Ru_W at the (112)[1$\bar{1}$0] symmetric tilt grain boundary in C11b WSi$_2$, most open W substitutional site, solute coverage 1/0.82 nm⁻² | DFT (r2SCAN) (remark: not checked against measurements) | segregation energy from a substitutional site in bulk WSi2 (negative if bound): 0.04 eV
W-site Cl at the commensurate tetragonal WSi$_2$(110)/TiN(111) heterointerface, N-terminated on the TiN side, solute replacing the most compressed W atom, one per 0.71 nm², 4:9 surface-cell coincidence, 0.2° rotation, strain on TiN 1.2% and 0.4% | DFT (r2SCAN) (remark: not checked against measurements; an idealized interface, with no sites tried inside the TiN; the solute relaxes over 1 Å off that site) | segregation energy from a substitutional site in bulk WSi2 (negative if bound): -4.91 eV
W substituting for Si at the coincidence interface of tetragonal WSi2(110) with Si-terminated 3C-SiC(111), antisite at an Si site, 1.2 Å from the interface plane, 0.71 nm² of interface per antisite, matching 4:9 surface unit cells, rotated 0.2°, SiC at -1.7% and -2.5% strain | DFT (r2SCAN) (remark: not checked against measurements; an idealized interface, with no sites tried inside the SiC) | segregation energy from a substitutional site in bulk WSi2 (negative if bound): -3.29 eV